PBEsol gives C1 Si7 Sn2 [R3m, No. 160] (-1.5% (0001) biaxial strain) (remark: without LO-TO splitting) a highest zone-center phonon of 714 cm-1. TM gives O3 Pb1 Zr1 [R-3c, No. 167] a formation energy of -2.60 eV/atom. MEAM (force field) gives Co1 Pd5 [P-62m, No. 189] (+2.25% biaxial strain in (10-10), no Poisson relaxation) an energy relative to the unstrained cell of 21.03 meV/atom and a mean in-plane stress, positive in tension of 10.01 GPa. PBEsol gives Mg2ZrS3O [Cm] a lowest optical phonon at the zone centre (negative if imaginary) of 89.89 cm⁻¹, a mean electronic relative permittivity of 5.299 and a long-wavelength refractive index (mean over directions) of 2.302. optB88-vdW predicts that Ti1 Zn1 [Cmmm, No. 65] has a volume of 15.4 Å³/atom. MACE-MPA-0 (machine-learned potential) predicts that C6 Mo3 Si2 Ti1 [P3m1, No. 156] has a formation energy of 0.15 eV/atom. HISS gives I5 P1 Rb2 [I4mm, No. 107] an elastic constant C13 of 7.24 GPa, an elastic constant C33 of 13.41 GPa, an elastic constant C44 of 5.95 GPa, a Poisson's ratio (Hill average) of 0.274, a longitudinal speed of sound in a polycrystal of 2.023 km/s and a transverse speed of sound in a polycrystal of 1.129 km/s. LDA gives Cu2 Mg3 O6 Zn1 [Pm, No. 6] a density of states within about 0.4 eV of the Fermi level of 0.167 states/eV per atom. SevenNet-0 (machine-learned potential) gives C1 O3 Sr1 [R3m, No. 160] a shear modulus (Hill average) of 27.30 GPa, a Young's modulus (Hill average) of 68.97 GPa, an elastic constant C11 of 125.4 GPa, an elastic constant C12 of 39.81 GPa, an elastic constant C13 of 25.56 GPa and an elastic constant C33 of 51.12 GPa. In the lab, C1 O3 Sr1 (strontianite (aragonite type), Pnma) shows a shear modulus of 32 GPa (single crystal, 298 K, aggregate from single-crystal stiffnesses, Brillouin spectroscopy). r²SCAN gives Al2AsSb [P-4m2] (+2.4% biaxial strain in the (001) plane) a lattice constant a of 4.293 Å, a lattice constant c of 5.798 Å, a density of 3.895 g/cm³, a mean distance to the nearest neighbour of 2.560 Å, a shortest distance from Sb to its first shell of neighbours of 2.655 Å and a longest distance from Sb to its first shell of neighbours of 2.655 Å. PBE0 gives SiC [C2/m] (-1.2% uniaxial strain along [100]) an energy relative to the unstrained cell of 2.174 meV/atom and a uniaxial stress, positive in tension of -5.434 GPa. r²SCAN predicts that bct Si [I4/mmm] (-0.75% uniaxial strain along [001]) has a lattice constant a of 6.660 Å, a lattice constant c of 3.813 Å, a density of 2.206 g/cm³, a mean distance to the nearest neighbour of 2.335 Å, a shortest distance from Si to its first shell of neighbours of 2.335 Å and a longest distance from Si to its first shell of neighbours of 2.377 Å. Experimentally, unstrained Si (α) has a density of 2.33 g/cm³ (298 K).